a C dangling bond (backed by three Si) near the interface of Al2O3 on 4H-SiC(0001), 1.0 Å into the 4H-SiC from interface 2, the C face, (000-1), of 4H-SiC against Al2O3, total charge 0, reaction: among the atoms of C• + H2, a step that breaks C-H and Al-H and forms C-H, Al-H and Al-H | HSE06 + transition-state theory with a kT/h prefactor (remark: one path at one site in one model; a more direct path may be much lower; the dangling bond's spin starts on another atom; an end point may not be fully relaxed; more than one step, with one saddle converged; this method missed its lab check) | log10 k_−1 (k_−1 in s⁻¹, reverse step, ZPE-corrected) at 125 °C 4.0 | log10 k_−1 (k_−1 in s⁻¹, reverse step, ZPE-corrected) at 400 °C 7.9
gallium dangling bond back-bonded to three nitrogen atoms near the interface of Al$_{2}$O$_{3}$ with the (0001) surface of Al$_{0.25}$Ga$_{0.75}$N, 0.9 Å into the Al0.25Ga0.75N from interface 1, the Ga face, (0001), of Al0.25Ga0.75N against Al2O3, total charge 0, reaction: Ga• + HCl → Ga-Cl + H | HISS + transition-state theory with a kT/h prefactor (remark: one path at one site in one model; not checked against measurements) | log10 k_−1 (k_−1 in s⁻¹, reverse step, ZPE-corrected) at 125 °C 4.0 | log10 k_−1 (k_−1 in s⁻¹, reverse step, ZPE-corrected) at 400 °C 7.9
As_2O≡Ga• defect near the interface of Al$_{2}$O$_{3}$ on cation-ended In$_{0.5}$Ga$_{0.5}$As(001), 0.5 Å into the In0.5Ga0.5As from interface 2, the lower cation-terminated (001) face of In0.5Ga0.5As against Al2O3, total charge 0, reaction: Ga-H + HF → Ga-F + H2 | r²SCAN+rVV10 + transition-state theory with a kT/h prefactor (remark: one path at one site in one model; not checked against measurements) | log10 k_−1 (k_−1 in s⁻¹, reverse step, ZPE-corrected) at 125 °C 2.1 | log10 k_−1 (k_−1 in s⁻¹, reverse step, ZPE-corrected) at 400 °C 6.8
dangling bond on a silicon atom with two Si and one O nearest neighbors, in the vicinity of the SiO$_{2}$/Si(001) interface, 1.2 Å into the Si from interface 1, total charge +1, reaction: Si-H → bare Si + H in a nearby bond | r²SCAN + transition-state theory with a kT/h prefactor (remark: one path at one site in one model; the same calculation in HSE06 missed its lab check) | log10 k_−1 (k_−1 in s⁻¹, reverse step, ZPE-corrected) at 125 °C 8.0 | log10 k_−1 (k_−1 in s⁻¹, reverse step, ZPE-corrected) at 400 °C 10.3
oxygen vacancy (V_O) close to the interface between amorphous SiO$_{2}$ and amorphous InGaZnO$_{4}$, 3.1 Å into the amorphous InGaZnO4 from interface 2, total charge +1, reaction: H in the O vacancy → the vacancy + H on a nearby anion | r²SCAN + transition-state theory with a kT/h prefactor (remark: one path at one site in one model; the products have a lower arrangement; not checked against measurements) | log10 k_−1 (k_−1 in s⁻¹, reverse step, ZPE-corrected) at 125 °C 8.0 | log10 k_−1 (k_−1 in s⁻¹, reverse step, ZPE-corrected) at 400 °C 10.3
O vacancy near the interface of amorphous SiO$_{2}$ on monolayer MoS$_{2}$, 2.5 Å into the amorphous SiO2 from interface 1, total charge 0, reaction: Si-Si + H2O → Si-OH + H-Si | HISS + transition-state theory with a kT/h prefactor (remark: one path at one site in one model; not checked against measurements) | log10 k_−1 (k_−1 in s⁻¹, reverse step, ZPE-corrected) at 125 °C -31.7 | log10 k_−1 (k_−1 in s⁻¹, reverse step, ZPE-corrected) at 400 °C -13.2
Si DB backed by three O atoms near the Si$_{0.75}$Ge$_{0.25}$(110)/SiO$_{2}$ interface, Si$_{0.75}$Ge$_{0.25}$ strained to Si, 4.3 Å into the amorphous SiO2 from interface 2, total charge 0, reaction: Si• + NH3 → Si-NH2 + H | RPBE + transition-state theory with a kT/h prefactor (remark: one path at one site in one model; the bonds that change differ from those named; an end point may not be fully relaxed; the products have a lower arrangement; not checked against measurements) | log10 k_−1 (k_−1 in s⁻¹, reverse step, ZPE-corrected) at 125 °C 10.7 | log10 k_−1 (k_−1 in s⁻¹, reverse step, ZPE-corrected) at 400 °C 11.8
Si₂Ge-back-bonded Ge dangling bond near the interface of SiO$_{2}$ with strain-free Si$_{0.25}$Ge$_{0.75}$(001), 0.9 Å into the Si0.25Ge0.75 from interface 1, total charge 0, reaction: Ge-H → bare Ge + H in a nearby bond | HISS + transition-state theory with a kT/h prefactor (remark: one path at one site in one model; the products have a lower arrangement; the same calculation in HSE06 missed its lab check) | log10 k_−1 (k_−1 in s⁻¹, reverse step, ZPE-corrected) at 125 °C 7.8 | log10 k_−1 (k_−1 in s⁻¹, reverse step, ZPE-corrected) at 400 °C 10.1
a Si dangling bond (backed by one Ge, one O and one Si) near the interface of HfO2/SiO2 on Si0.75Ge0.25(001) strained to Si, 0.6 Å into the Si0.75Ge0.25 from interface 1, the upper (001) face of Si0.75Ge0.25 against SiO2, total charge 0, reaction: Si-H → bare Si + H on a nearby anion | RPBE + transition-state theory with a kT/h prefactor (remark: one path at one site in one model; the products have a lower arrangement; the same calculation in HSE06 missed its lab check) | log10 k_−1 (k_−1 in s⁻¹, reverse step, ZPE-corrected) at 125 °C 10.4 | log10 k_−1 (k_−1 in s⁻¹, reverse step, ZPE-corrected) at 400 °C 11.6
oxygen vacancy (V_O) close to the interface between amorphous HfO$_{2}$ and amorphous In$_{3}$GaZn$_{2}$O$_{8}$, 5.1 Å into the amorphous HfO2 from interface 1, total charge +2, reaction: H in the O vacancy + H on a nearby anion → the vacancy + H2 | HISS + transition-state theory with a kT/h prefactor (remark: one path at one site in one model; not checked against measurements) | log10 k_−1 (k_−1 in s⁻¹, reverse step, ZPE-corrected) at 125 °C 6.1 | log10 k_−1 (k_−1 in s⁻¹, reverse step, ZPE-corrected) at 400 °C 9.1
regular O site near the interface between amorphous InGa$_{3}$Zn$_{2}$O$_{8}$ and amorphous HfO$_{2}$ on top of it, 3.4 Å into the amorphous HfO2 from interface 1, total charge +1, reaction: O-H → H on another O, sought towards the channel's middle | HISS + transition-state theory with a kT/h prefactor (remark: one path at one site in one model; an end point may not be fully relaxed; may include a change elsewhere in the stack; the path dips below its end; not checked against measurements) | log10 k_−1 (k_−1 in s⁻¹, reverse step, ZPE-corrected) at 125 °C 3.1 | log10 k_−1 (k_−1 in s⁻¹, reverse step, ZPE-corrected) at 400 °C 7.3
an O vacancy near the interface of amorphous Al2O3 on amorphous InGaZn4O7, 6.7 Å into the amorphous InGaZn4O7 from interface 2, total charge +1, reaction: H in the O vacancy → the vacancy + H on a nearby anion | HISS + transition-state theory with a kT/h prefactor (remark: one path at one site in one model; the products have a lower arrangement; not checked against measurements) | log10 k_−1 (k_−1 in s⁻¹, reverse step, ZPE-corrected) at 125 °C -7.1 | log10 k_−1 (k_−1 in s⁻¹, reverse step, ZPE-corrected) at 400 °C 1.3
regular O atom near the interface of amorphous Al2O3 on β-Ga2O3(-201), 3.4 Å into the amorphous Al2O3 from interface 2, total charge +1, reaction: O-H → H on another O, sought towards the channel's middle | HISS + transition-state theory with a kT/h prefactor (remark: one path at one site in one model; the products have a lower arrangement; not checked against measurements) | log10 k_−1 (k_−1 in s⁻¹, reverse step, ZPE-corrected) at 125 °C 8.9 | log10 k_−1 (k_−1 in s⁻¹, reverse step, ZPE-corrected) at 400 °C 10.7
Si dangling bond back-bonded to three C atoms near the SiO$_{2}$/4H-SiC(11$\bar{2}$0) interface, 0.8 Å into the 4H-SiC from interface 2, total charge +1, reaction: Si-H → bare Si + H in a nearby bond | r²SCAN + transition-state theory with a kT/h prefactor (remark: one path at one site in one model; the same calculation in HSE06 missed its lab check) | log10 k_−1 (k_−1 in s⁻¹, reverse step, ZPE-corrected) at 125 °C 8.7 | log10 k_−1 (k_−1 in s⁻¹, reverse step, ZPE-corrected) at 400 °C 10.7
dangling bond on a silicon atom with two Si and one O nearest neighbors, in the vicinity of the Al$_{2}$O$_{3}$/Si(001) interface, 0.6 Å into the Si from interface 1, the upper (001) face of Si against Al2O3, total charge 0, reaction: Si• + H2O → Si-OH + H | HSE06 + transition-state theory with a kT/h prefactor (remark: one path at one site in one model; the released atom ends up bonded, not free; an end point may not be fully relaxed; more than one step, with one saddle converged; not checked against measurements) | log10 k_−1 (k_−1 in s⁻¹, reverse step, ZPE-corrected) at 125 °C 4.5 | log10 k_−1 (k_−1 in s⁻¹, reverse step, ZPE-corrected) at 400 °C 8.2
a Ga dangling bond (backed by three N) near the interface of Si3N4 on the polar faces of Al0.25Ga0.75N, 0.6 Å into the Al0.25Ga0.75N from interface 1, the metal face, (0001), of Al0.25Ga0.75N against Si3N4, total charge 0, reaction: Ga• + H2O → Ga-OH + H | HISS + transition-state theory with a kT/h prefactor (remark: one path at one site in one model; the bonds that change differ from those named; a higher saddle may be missing; the products have a lower arrangement; not checked against measurements) | log10 k_−1 (k_−1 in s⁻¹, reverse step, ZPE-corrected) at 125 °C 3.3 | log10 k_−1 (k_−1 in s⁻¹, reverse step, ZPE-corrected) at 400 °C 7.5